Simulation summary

Within r2SCAN+rVV10 + harmonic transition-state theory on rescaled r2SCAN geometries and vibrations, interstitial Cl (Cl_i) diffusion in TiSi2 (titanium disilicide) (Cmcm) (Cl kicks out Si and occupies its site en route, parallel to [001], the direction of fastest transport, in 1 bar Cl2, dilute-solution approximation, ignoring compound precipitation) (remark: not checked against measurements; one hop wasn't confirmed by a DFT saddle, so a barrier may be higher; reaching this path from the most stable site may cost more) is found to have a common logarithm of the permeability coefficient in atoms per metre per second at 100 °C of -74.6, a common logarithm of the permeability coefficient in atoms per metre per second at 400 °C of -33.4 and a common logarithm of the permeability coefficient in atoms per metre per second at 800 °C of -14.2.
sphalerite-type GaN with Mg and Sn occupying 4.17% and 4.17% of the cation sublattice, respectively (relaxed lattice parameters and positions (zero stress), one Ga44Mg2Sn2N48 SQS, no configurational averaging) was studied in HSE06 on r2SCAN+rVV10 geometries (remark: not checked against measurements), where its valence-band-edge shift from the wurtzite phase, referenced to the anions equals 0.22 eV and its shift of the conduction band minimum from its wurtzite-phase value, referenced to the anions equals -0.22 eV.
SiH3N(CH3)2 on Si-terminated tetragonal MoSi2(112) with 4.0 PF3 nm⁻² preadsorbed (surface cell area 1.24 nm²) was studied in optB88-vdW//rev-vdW-DF2 (remark: the same calculation in rev-vdW-DF2 missed its lab check on clean surfaces; the surface itself rearranges; the layer rearranges into a lower form than its reference; an adsorbed state may be short-lived; the layer has a lower arrangement that the search missed; the search may have missed a lower arrangement of the layer; it binds differently on the clean surface), where its adsorption energy relative to that on the clean surface (positive = destabilized) equals 0.69 eV.
Within optB88-vdW//rev-vdW-DF2, CH2CHCH2 adsorbed on Ir(100) (surface cell area 1.19 nm²) (remark: a forced packing, past saturation) is found to have a ΔE_f per adsorbate at 6.7 nm^-2 vs. CH4(g) and H2(g), mean of 2.62 eV.
A Co atom (in C5H5Co; bonded to 5 C, and to 3 O of the surface) of the adsorbed product of the step O-H* + CoCp2 → O-Co(C5H5)* + CpH on hydroxylated α-Al2O3(0001), with 15.3 bridging OH per nm² (coverage 0.73 per nm²) was studied in r2SCAN ΔSCF on r2SCAN+rVV10 geometries (remark: its lab check passed, but had no case like this; the program warned about the relaxation's electronic state; its calibration, in a metal, may not carry over; the product may have lower forms; less sure, as electrons probably drifted into a level that the hole pulls down; about the mean of a spin-split line; functionals disagree widely; less sure for a transition metal in a compound), where its Co 2p3/2 core ionization energy (relative to the vacuum level of the surface with no adsorbate, calibrated using one experimental peak) equals 784.17 eV.
A metal with a share of the trapped electrons at an O vacancy (charge 0) in a-InGaZnO (In:Ga:Zn = 2:1:3) was studied in HSE06 ΔSCF on r2SCAN geometries (remark: not checked against measurements; a learned potential made the glass; some sites may ionize in a larger cell; some sites include a lasting rearrangement of the glass), where its mean In 3d binding energy of the 5 sites bound to 5 O minus that of all In atoms in the defect-free film equals -0.64 eV, its avg. ΔBE(Zn 2p) (7 Zn sites, vs. mean Zn BE of the defect-free film) equals 0.09 eV, its lower end of the range of Zn 2p binding-energy shifts ΔE_b at 7 Zn sites (zero at the Zn mean of the film without defects) equals -0.15 eV, its XPS binding-energy shift of Zn 2p from the zinc average in the defect-free film (highest value among 7 sites where the probed atom is Zn) equals 0.60 eV and its intersite spread in the chemical shift of the Zn 2p photoelectron binding energy (1σ, restricted to the 7 sites where that atom is Zn) equals 0.24 eV.
Pt_Zn in ZnO (zinc(II) oxide) (charge -1, spin 1/2, about Cs symmetry, nucleus: O with 4 Zn at 1.94 to 1.99 Å, 3.18 Å from the atom with the most spin) was studied in PBEsol on HSE06 geometries, where its ¹⁷O Fermi contact term equals -13.3 MHz, its anisotropic ¹⁷O hyperfine coupling constant b (A∥ = a + 2b) equals -1.67 MHz, its ¹⁷O NQCC equals 0.54 MHz and its spin density integrated over the atom's Voronoi cell equals 0.013 electrons.
Within B3LYP-D4/C-PCM with no outer waters, the uncharged aqueous species [Pb(C2H3O2)(OH)(H2O)] (roughly seesaw, singlet, ligand bound by 2 carboxyl O; ligand, in any protonation state: acetate) is found to have a highest harmonic frequency of 3830 cm-1.
A C atom (in a molecule with no bond to the surface; bonded to 3 H and C) of intact adsorbed BuOH on β-Si3N4(0001) slab terminated by 6.0 NH2 and 6.0 NH per square nanometer of surface (areal coverage of 0.67 per square nanometer) was studied in PBEsol ΔSCF on r2SCAN+rVV10 geometries (remark: its lab check passed, but had no case like this), where its C 1s core ionization energy (relative to the vacuum level of the surface with no adsorbate, calibrated using one experimental peak) equals 289.17 eV.
Within harmonic transition-state theory on RPBE//rev-vdW-DF2, the reaction of adsorbed BH3 with adsorbed F to give adsorbed BH2 and adsorbed HF on Mo(321) pre-covered with 10.8 F atoms per nm² (surface cell area 1.11 nm²) (remark: the layer rearranges into a higher form than its reference, and a lower one may exist) is found to have a log₁₀(k_1/s⁻¹), forward step, per site with θ = 1 for each adsorbed reactant, T = 200 °C of 2.7, a log₁₀(k_1/s⁻¹), forward step, per site with θ = 1 for each adsorbed reactant, T = 300 °C of 4.6 and a log₁₀(k_1/s⁻¹), forward step, per site with θ = 1 for each adsorbed reactant, T = 400 °C of 6.0.
a complex of one nitrogen vacancy and 2 hydrogen atoms near the interface of Al2O3 on GaN(0001) (in the GaN, 1.5 Å away from interface 1 with Al2O3, gallium face (0001)) was studied in HISS (remark: one site in one model; a metastable level in HSE06; the passivant doesn't stay bonded at the defect; the defect moves or rebonds away from this site; includes a wider rearrangement of the stack; its depth differs with its charge; the same calculation in HSE06 missed its lab check), where its +3/+2 trap level above the GaN valence band edge equals 3.16 eV.
Within harmonic transition-state theory on r2SCAN+rVV10//rev-vdW-DF2, the elementary step SiCl4* → SiCl3* + Cl* on CoSi2(111) (Si termination) with acac pre-adsorbed at 3.4 per nm² (1.49 nm² cell, acac: acetylacetonate) (remark: the same calculation in rev-vdW-DF2 missed its lab check on clean surfaces' barriers; the surface itself rearranges; the layer rearranges into a lower form than its reference; the layer has a lower arrangement that the search missed; the barrier may be too high, as the path starts above the reactants' lowest state; counts from the reactant's rearranged layer; the top may be too high, as its layer is in a higher form than the reactant's; the barrier may be too low, as DFT didn't follow the whole path; may be too fast, as any rise to the separated fragments isn't counted) is found to have a log10(k_1/s⁻¹), forward step, T = 200 °C of -11.3, a log10(k_1/s⁻¹), forward step, T = 300 °C of -7.0 and a log10(k_1/s⁻¹), forward step, T = 400 °C of -4.0.
interstitial hydrogen in low-density amorphous InGaZnO4 (5.53 g/cm³) (realization no. 6 of the 168-atom cell) was studied in HISS + transition-state theory with r2SCAN prefactors (remark: a learned potential made the glass; the activation energy is too high, to judge by measurements), where its common logarithm of the defect's effective diffusion coefficient in cm² s⁻¹, 100 °C, E_F = E_C, trapping at charge -1 included equals -20.0.
The Mg_Al-Ca_Al associate in AlN (aluminium nitride) (charge +1, spin 3/2, about Cs symmetry, nucleus: Mg with 4 N at 1.98 to 2.11 Å, part of the defect, 2.11 Å from the atom with the most spin) was studied in hybrid DFT (HSE06) (remark: a state with opposed spins is lower; the ground state is unsure; the isotropic part lacks core polarization), where its ²⁵Mg isotropic hyperfine coupling constant equals 1.61 MHz and its anisotropic ²⁵Mg hyperfine coupling constant b (A∥ = a + 2b) equals -0.29 MHz.
an unsupported 6-cation-layer (001) slab cleaved from ferroelectric o-ZrO2 (Pca21) (polar c axis, 1 × 2 in-plane cell, 2 OH⁻/H⁺ pairs (OH⁻ added to the positive face, H⁺ to the negative face), Ta_Zr and N_O co-doping at 1 and 1 per 53 Å² cell, dopants at the positive face in its outermost cation layer) was studied in r2SCAN on r2SCAN+rVV10 geometries (remark: not checked against measurements; includes a lasting rearrangement of the host; sensitive to the arrangement of H), where its Δ[E_vac(+P face) − E_vac(−P face)] on doping equals -0.12 eV.
An O atom (bonded to 1 In and 3 Zn; 3.74 Å from the defect) at an O vacancy (charge +2; the missing O was bonded to 4 In; nearest metals In at 2.2 Å, In at 2.3 Å, In at 2.4 Å, In at 2.8 Å and Zn at 3.2 Å) in a-InZnO (In:Zn = 1:1) was studied in LAK on r2SCAN geometries (remark: such values missed their lab check; a learned potential made the glass; the sign means little, as η is near 1), where its ¹⁷O C_Q equals -2.96 MHz.
Within ωB97X-D3(BJ), the saddle point of the gas-phase ReF6 + CH3CH(CH3)OH → Re(CH3CH(CH3)O)F5 + HF protolysis step (doublet-state reaction) is found to have a Re-F distance (breaking bond) of 2.21 angstrom, a Mayer bond order of the breaking Re–F bond of 0.45, a H-O distance (breaking bond) of 1.28 angstrom, a Mayer bond order of the breaking H–O bond of 0.34, a forming Re–O bond length of 1.97 angstrom and a Mayer bond order of the incipient Re···O bond of 0.87.
Within DFT (r2SCAN), a Ga atom (with a share of the trapped electrons; neighbours O at 1.88 and 1.92 Å; H at 1.69 Å; nearest metal Ga at 2.47 Å; 1.09 Å from the defect) at an O vacancy holding one H (charge -1; as H on metal; the missing O was bonded to 2 Ga and 2 Zn; nearest metals Ga at 1.1 Å, Ga at 1.7 Å, Zn at 2.3 Å, Zn at 2.4 Å and Zn at 3.5 Å) in a-GaZnO (Ga:Zn = 1:1) (remark: not checked against measurements; a learned potential made the glass; metals trap two of the electrons; without the cell's charged background, about 0.2 eV higher per unit of positive charge; with the core hole its sign may differ) is found to have a Ga 1s BE shift (initial state only) vs. mean Ga BE of the defect-free film of 0.30 eV and a Ga 1s binding energy shift in the initial-state approximation, relative to the same atom without the defect of 0.22 eV.
Al(N(CH3)2)Cl2 adsorbed on Al/Ru-terminated RuAl(110) was studied in detailed balance with unit sticking on optB88-vdW//rev-vdW-DF2 (remark: the same calculation in rev-vdW-DF2 missed its lab check on binding energies), where its base-10 logarithm of the desorption rate constant in s⁻¹ at 200 °C equals -9.5, its base-10 logarithm of the desorption rate constant in s⁻¹ at 300 °C equals -4.7 and its base-10 logarithm of the desorption rate constant in s⁻¹ at 400 °C equals -1.3.
the aqueous cleavage of the W-O bond of WO2(OH)-OWO2OH (a cluster model of WO3) by H2SO4 (3 further explicit waters, etchant at 1 mol/L, its parts already together, a path on which the metal first binds the new group) was studied in ωB97M-V/SMD//B3LYP-D4 (remark: this method missed its lab check; the metal has fewer neighbors than in many solids, so may react far more easily than its film; the metal may hold too few waters; ωB97M-V's barriers on metals are below measured ones; forms with a further bridge, which can be much lower, were left out), where its gas-phase electronic contribution to the activation free energy at 25 °C equals 23.0 kJ/mol, its contribution of implicit solvation to the free energy of activation at 25 °C equals 18.9 kJ/mol, its zero-point vibrational energy (ZPVE) contribution to the Gibbs energy of activation at 25 °C equals -5.1 kJ/mol, its thermal enthalpy correction to ΔG‡ (excluding ZPE) at 25 °C equals -0.7 kJ/mol and its entropy term (-TΔS) of the free energy barrier at 25 °C equals 0.3 kJ/mol.
Within HSE06 on r2SCAN geometries, Ge (Fd-3m) doped with 1.56 at.% substitutional Zn (6.8×10²⁰ cm⁻³) (periodic arrangement of neutral dopant atoms, undoped bulk r2SCAN cell dimensions, without spin-orbit coupling, E_CBM evaluated at L) (remark: not checked against measurements; the band edge that is followed isn't the host's outermost in this method) is found to have a calculated bandgap of the undoped material of 0.734 eV.
The etch step NF3(g) → 3 F (each on 1 Ga) + N (on 1 N), which frees N2, with the surface's Ga-N formed, and Ga-N and Ga-N parted (NF3 breaking its N-F bond) on clean GaN(10-10) (0.99 nm² surface cell) was studied in RPBE//r2SCAN+rVV10 (remark: not checked against measurements), where its E_act (adsorbed reactants → TS) equals 0.12 eV, its transition-state energy relative to the separated reactants equals 0.29 eV, its ΔE‡_rev equals 7.67 eV and its ΔE‡_overall (maximum of E_j − E_i with state j after state i) equals 0.29 eV.
The reaction N-H* + AlMe3 → N-AlMe2* + CH4 (first ligand exchange) on aminated monoclinic HfO2(001), with 3.8 bridging NH2 and 3.8 bridging OH per nm² (1.06 nm² supercell) was studied in r2SCAN+rVV10, where its length of the newly formed Al–N bond in the product equals 1.90 angstrom.
Within r2SCAN+rVV10, the band of the umbrella of GeH3 bonded to Si (2 modes per cell) at the reacting site after the step Ge2H6(g) → GeH3* + GeH3* (at the two atoms of one dimer (bare Si and bare Si)) on otherwise H-covered Si0.5Ge0.5(001)-2×1 (2.5 nm² cell) (remark: the product may have lower forms) is found to have a mean harmonic wavenumber weighted by IR intensity of 772 cm-1 and a harmonic frequency of the deuterated isotopologue (D replacing H) of 554 cm-1.